With r2SCAN, we obtain for an O vacancy with added S near the interface of amorphous HfO2 on amorphous In3GaZn2O8 (0.5 Å into the amorphous In3GaZn2O8 from interface 1) (remark: one site in one model; a lower structure may be missing; not checked against measurements) a passivation reaction energy (negative if exothermic) exchanging atoms with orthorhombic S8 (Fermi level at mid-gap of amorphous In3GaZn2O8) of -0.10 eV and a passivation reaction energy (negative if exothermic) from H2S, releasing H2, Fermi level at mid-gap of amorphous In3GaZn2O8 of 0.18 eV.

Calculations on interstitial As in cubic Dy2O3 (growth conditions chosen to minimise the dopant's formation energy, As chemical potential 0 eV referenced to the element) with r2SCAN with HSE06 band edges (remark: a lower state may be missing; the guest's 4f shell is frozen; not checked against measurements) yield a defect formation energy ΔHD,q (q = +2, EF = EV) of -0.77 eV, a defect formation energy ΔHD,q (q = +1, EF = EV) of 1.54 eV, a defect formation energy ΔHD,q (q = 0, EF = EV) of 5.50 eV, a defect formation energy ΔHD,q (q = -1, EF = EV) of 8.52 eV, a defect formation energy ΔHD,q (q = -2, EF = EV) of 12.59 eV and a defect formation energy ΔHD,q (q = -3, EF = EV) of 16.50 eV.

With LAK on r2SCAN geometries, we obtain for an In atom (neighbours O at 2.10, 2.21, 2.25 and 2.32 Å; H at 1.75 Å; nearest metal Ga at 3.06 Å; 1.75 Å from the defect) at interstitial H (charge -1; as H on metal; nearest metals In at 1.7 Å, In at 2.1 Å, Zn at 2.9 Å, Ga at 3.0 Å and In at 3.1 Å) in a-In–Ga–Zn–O with cation ratio In:Ga:Zn = 4:2:3 (remark: such values missed their lab check, which had only other elements; a learned potential made the glass; usually not the lowest form at this charge) a ¹¹⁵In C_Q of -430 MHz and an EFG tensor asymmetry of 0.34.

Calculations on one HF molecule in densified vitreous SiO2 (passing through a ring of 10 Si and 10 O at one periodic cell's bottleneck, centred 1.9 Å from the nearest atom of the undisturbed structure, closest contact 1.55 Å between H of the gas and O of the glass) with r2SCAN on r2SCAN+rVV10 geometries (remark: not checked against measurements; the glass is a bond-switching model; a lower path may be missing) yield a percolation barrier for permeation through the glass, measured from the free gas of 0.70 eV and an activation energy for diffusion, from the most stable site to the top of the easiest path through the glass of 0.99 eV.

Calculations on the reaction [C4H9S]* + TiCl4 → Cl* + [C4H9S]TiCl3 at a full inhibitor layer of butanethiol (bound by BuSH → C4H9S* + ½ H2; 5.7 per nm²), less one molecule per cell, on clean Ru(0001) (in-plane cell area 1.57 nm²) with optB88-vdW//r2SCAN+rVV10 (remark: not checked against measurements; the separated products may be too high) yield a reaction energy to the fully separated products, referenced to the separated reactants of 1.32 eV.

With r2SCAN+rVV10//rev-vdW-DF2, we obtain for Zn(Me-amd)(C2H5) adsorbed on Ir(111) (Me-amd: N,N'-dimethylacetamidinate) (remark: the same calculation in rev-vdW-DF2 missed its lab check) an E_ads (negative if bound) of -3.61 eV and a formation energy referenced to solid Zn and gas-phase CH4, NH3 and H2 of 3.90 eV.

Calculations on a C atom (bonded to 3 H and C; one of 3 alike) of intact adsorbed AlEt3 on clean Mo(110) (adsorbed at an areal density of 0.89/nm²) with RPBE ΔSCF on r2SCAN+rVV10 geometries (remark: its lab check passed, but had no case like this; at best metastable, as a reacted form is lower) yield a BE(C 1s) relative to the Fermi edge with single-line experimental calibration of 284.61 eV.

With HSE06, we obtain for wurtzite AlN with Li on 12.5% of the cation sites and Ta on 12.5% of the cation sites (stress-free, one quasi-random Al36Li6Ta6N48 cell, single domain) (remark: not checked against measurements) a C11 of 304 GPa, a C12 of 141 GPa, a C13 of 111 GPa, a C33 of 195 GPa and a C44 of 106 GPa.

With PBEsol, we obtain for the CsCl-type RuAl Σ3 (112)[1-10] symmetric tilt boundary with Ag replacing Ru (segregant areal density 1.15 nm^-2) (remark: not checked against measurements; the solute's site lies off the boundary plane) a segregation energy from the same sort of site in bulk RuAl (negative if bound) at the most stable site of -0.07 eV.

Calculations on a Fe-on-Al substitution in Al2Cu [I4/mcm] with optB86b-vdW on r2SCAN geometries (remark: not checked against measurements) yield a solution energy of Fe relative to bulk Fe and bulk Al of 0.93 eV.

With r2SCAN ΔSCF, we obtain for interstitial Ir in monoclinic HfO2 [P21/c] (charge -1, atom: Ir with 4 O at 2.00 to 2.55 Å and 5 Hf at 2.59 to 2.80 Å, part of the defect) (remark: such values missed their lab check, which had only other elements; the frozen core may make Ir's shifts too large) an Ir 4f core-level binding energy shift relative to substitutional Ir on the Hf site in charge state -1 of -2.62 eV, an initial-state contribution to the Ir 4f core-level shift relative to substitutional Ir on the Hf site in charge state -1 of -1.90 eV and a final-state contribution to the Ir 4f core-level shift relative to Ir on the Hf site in charge state -1 of -0.72 eV.

Calculations on an O atom (bonded to 1 Ga and 3 Zn at 1.82 to 2.05 Å) in a-Ga-Zn-O (cation ratio Ga:Zn = 1:1) (no defects, quench #1) with r2SCAN with semicore states (remark: such values missed their lab check; a learned potential made the glass) yield a ¹⁷O C_Q of -2.66 MHz.

With TASK on r2SCAN geometries, we obtain for Ga-site-doped GaAs (F-43m) with 3.4×10²⁰ C atoms per cm³ (1.56% of that sublattice) (periodic charge-neutral doping, pristine r2SCAN lattice constants, SOC not included) (remark: not checked against measurements) a calculated undoped band-gap energy Eg0 of 1.543 eV.

With harmonic transition-state theory on r2SCAN+rVV10//rev-vdW-DF2, we obtain for dissociation of adsorbed Rh(CH3NC(CH3)NCH2) into Rh* and CH3NC(CH3)NCH2* on Rh(111) (remark: the same calculation in rev-vdW-DF2 missed its lab check on barriers; the slab's lower magnetic state isn't used) a lg(k_fwd/s⁻¹) at 200 °C of 9.6, a lg(k_fwd/s⁻¹) at 300 °C of 10.3, a lg(k_fwd/s⁻¹) at 400 °C of 10.8 and a log10 kb (s⁻¹ per site, unit coverages) at 300 °C of 9.9.

Calculations on a Si vacancy (charge +1; spin moment 1 μB; 0.6 Å into the Si from the interface; nearest its centre are O at 1.8 Å, Si at 1.8 Å and O at 1.8 Å) in a stack of SiO2 film on the Si(001) substrate in model 3 with PBEsol on HSE06 geometries (remark: atoms' shifts narrowly missed their lab check; one small model of the interface; includes a wider rearrangement of the stack; atoms move off their sites; not converged with the cell's size) yield a defect-induced initial-state O 1s binding-energy shift for one atom 1.8 Å from the defect center (lower-valued of 2 site types at that distance) of 0.27 eV, a change in O 1s binding energy on introducing the defect (initial-state model, single atom, higher in value of 2 kinds of site 1.8 Å from the defect centre) of 0.34 eV, a defect-induced initial-state Si 2p core-level shift for one atom 1.8 Å from the defect center of 2.11 eV, a defect-induced initial-state Si 2p core-level shift for one atom 2.6 Å from the defect center of 0.51 eV, a defect-induced initial-state Si 2p core-level shift for one atom 3.0 Å from the defect center of -0.01 eV and a defect-induced initial-state Si 2p binding-energy shift for one atom 3.1 Å from the defect center (lower-valued of 2 site types at that distance) of 0.35 eV.

Calculations on octafluorocyclobutane adsorbed on bare Cu2O(111) (molecular adsorption, coverage 0.81 nm⁻²) with RPBE-D3//r2SCAN+rVV10 (remark: not checked against measurements; the surface is metastable, as it has a lower form) yield an adsorption energy E_ads (negative = exothermic) of -0.26 eV.